Computed values

DFT-PBEsol gives Ir-site Fe impurity at the 60° dislocation (b = 1/2⟨110⟩) in Ir in Fm-3m (dislocation with b = 1/2⟨110⟩ lying along ⟨110⟩ in the (111) slip plane, defect–image distance 8.1 Å along the line) a shortest bond length of Fe at the dislocation core of 2.53 angstrom, a Löwdin atomic charge of Fe at the dislocation core of 0.44 e, a m_Hirshfeld(Fe) at the dislocation core of 2.25 μB, a lowest-energy site to core center distance of 6.2 angstrom and an excess Voronoi volume of the lowest-energy site, evaluated in the undecorated dislocation core of -1.8 %.
hybrid DFT (HSE06) predicts that an O vacancy with added N near the interface of amorphous Al2O3 on amorphous InGaZn4O7 (2.2 Å into the amorphous InGaZn4O7 from interface 1) (remark: one site in one model; shallow levels aren't counted; the passivant doesn't stay bonded at the defect; includes a wider rearrangement of the stack) has a stable charge state at the VBM of amorphous InGaZn4O7 of 4 e and a stable charge state at the CBM of amorphous InGaZn4O7 of -1 e.
PBE0-D3(BJ)//ωB97X-D3(BJ) gives the gas-phase ion-pair formation e⁻ + TeMeBr → TeBr⁻ + CH3⁺ + e⁻ (remark: not checked against measurements) a thermodynamic threshold energy at 0 K of 9.89 eV.
RPA@PBEsol//r2SCAN+rVV10 gives AlMe3 on H-terminated Ge(100)-(2×1) with one H per dimer atom (intact molecule, surface coverage 0.78 nm^-2) (remark: not checked against measurements; counts from the monomer, though the vapour can be largely dimers) an adsorption energy, defined as E(adsorbate/surface) − E(surface) − E(free adsorbate) of -0.45 eV.
HSE06 on r2SCAN geometries predicts that an O atom (bonded to 2 In and 1 Ga; 3.42 Å from the defect) at an O vacancy (charge 0; the missing O was bonded to 1 In and 2 Ga; nearest metals Ga at 1.7 Å, In at 1.9 Å, Ga at 2.4 Å, In at 3.3 Å and Ga at 3.4 Å) in amorphous InGaZnO4 (cooled at 3 K/ps) (remark: such values missed their lab check; a learned potential made the glass) has a ¹⁷O quadrupole coupling constant (C_Q) of 4.68 MHz.
DFT (LDA) gives Y-doped wurtzite Ga0.75Sc0.25N with Y on 16.7% of cation sites (zero stress, one Ga28Sc12Y8N48 special quasirandom structure (SQS)) (remark: not checked against measurements) an a-axis lattice parameter of 3.363 angstrom and a lattice constant c of 5.132 angstrom.
ωB97M-V/SMD//B3LYP-D4 with no outer waters predicts that the [Ir(NH3)(H2O)5]³⁺ complex in water (six-coordinate octahedral, total spin 0) has an Ir–N(ammine) Wiberg bond order of 0.55, a lowest Ir–OH2 Wiberg bond index of 0.31 and a maximum Ir–OH₂ Wiberg bond index of 0.39.
r2SCAN-D4/SMD//B3LYP-D4 predicts that the Si-Si bond-breaking attack of OH⁻(aq) on the Si(OH)3-SiH3 cluster model of silicon (1 further explicit water, etchant at 1 mol/L, associative path) (remark: this method missed its lab check; with so few waters the separated reactants lie too high, so the etchant seems too reactive) has a complexation free energy at 25 °C (reactant complex minus separated reactants) of -37.1 kJ mol⁻¹, a relative Gibbs energy of TS1 (Si-O bond forming and H transfer, 25 °C, separated reactants taken as zero) of 11.1 kJ mol⁻¹, a ΔG of the first intermediate (adduct) vs. separated reactants at 25 °C of -16.5 kJ mol⁻¹, a free energy of the Si–Si cleavage transition state TS2 at 25 °C relative to the reactants at infinite separation of -13.4 kJ mol⁻¹, a relative Gibbs energy ΔG of INT2 (bond cleaved, incoming group bound to the central atom, 25 °C, separated reactants as zero) of -55.9 kJ mol⁻¹ and a ΔG‡ for H transfer via TS3 measured from the separated reactants at 25 °C of -48.2 kJ mol⁻¹.
transition-state theory on rev-vdW-DF2//r2SCAN+rVV10 gives a full inhibitor layer of pyridine (bound by pyridine → pyridine*) on amorphous SiO2 with 4.1×10¹⁴ OH/cm² (surface cell area 1.45 nm², 2.1 molecules nm⁻²) (remark: r2SCAN+rVV10 missed its lab check on layers' densities and losses; one more molecule would fit; one patch of a glass that a learned potential made; the slab has a lower form; this layer may not form) a log10 of the molecular desorption rate constant in s⁻¹ at 150 °C of 8.8, a log10 of the molecular desorption rate constant in s⁻¹ at 250 °C of 10.3, a log10 of the molecular desorption rate constant in s⁻¹ at 350 °C of 11.3 and a log10 of the molecular desorption rate constant in s⁻¹ at 450 °C of 12.1.
RPBE//r2SCAN+rVV10 gives ethanol adsorbed on O-covered TiN(111) (1 ML O in the sites the next N layer would occupy), 1/3 of the O carrying H (0.93 nm² supercell) (remark: not checked against measurements) an energy change on adsorption of the intact molecule (negative if bound) of -0.16 eV.
HSE06 ΔSCF on r2SCAN+rVV10 geometries gives a surface Zr atom (bonded to 6 O, and to O of the adsorbate; 1.3 Å below the adsorbate-free surface's top heavy atom; one of 2 alike) beside reacted acetic acid (split into C2H3O2 (on Zr) and H (on O)) on pristine monoclinic ZrO2(-111) (coverage = 0.75/nm2) (remark: its lab check passed, but had no case like this; other products may be lower; less sure for a transition metal in a compound) a zirconium 3d5/2 core-electron binding energy shift (ΔCEBE) from the same level in the substrate of 0.10 eV.
DFT (r2SCAN) gives diffusion of interstitial O in CuAu-I ordered InGaAs2 (an ordered alloy, path: the lowest for long-range travel within one plane, charge 0) (remark: a rival form or path lies close; not checked against measurements) a ΔP_min, lowest principal value of the transition-state elastic dipole tensor less the orientational average of the ground-state one (P > 0 for expansion) of -2.7 eV, an intermediate principal value of the saddle-point elastic dipole tensor relative to the orientation-averaged ground state (positive = expansive) of 1.6 eV and a largest principal value of the saddle-point elastic dipole tensor relative to the orientationally averaged ground-state dipole tensor (positive for lattice expansion) of 2.3 eV.
HISS gives a Sb dopant on an Al site in sapphire (Al2O3) (total magnetization (μB): 1 for q = -1, 0 for q = -2) a ΔQ in the one-dimensional configuration coordinate diagram (-1/-2) of 2.67 amu^½ Å and a maximum ionic displacement between the -1 and -2 charge states of 0.31 angstrom.
DFT (r2SCAN) gives an In atom (bonded to 6 O; to 5 O without the defect; 2.77 Å from the defect) at interstitial H (charge +1; as a hydroxyl; nearest metals Ga at 2.5 Å, Zn at 2.7 Å, In at 2.8 Å, Ga at 3.4 Å and Ga at 3.4 Å) in a-InGaZnO (In:Ga:Zn = 1:3:2) (remark: not checked against measurements; a learned potential made the glass; without the cell's charged background, about 0.2 eV higher per unit of positive charge; with the core hole its sign may differ) an initial-state chemical shift of the In 1s binding energy from its mean in the defect-free film of 0.83 eV and an initial-state In 1s core-level binding energy shift relative to the same atom in the defect-free structure of 0.40 eV.
ωB97M-V//ωB97X-D3(BJ) gives the gas-phase dissociative electron attachment e⁻ + SnMe → Sn⁻ + CH3 (remark: not checked against measurements) a thermodynamic threshold energy at 0 K of 1.15 eV.
DFT (r2SCAN) predicts that brittle cleavage along a (111) sheet of Au solutes occupying Al lattice sites in Al in Fm-3m (Au areal density 3.63 nm⁻², i.e. 1 per 4 in-plane primitive cells, uncharged cell, interlayer spacing 2.30 Å at the cut) (remark: not checked against measurements) has a Griffith work of fracture after relaxation (both fracture surfaces together) of 1.729 J/m2.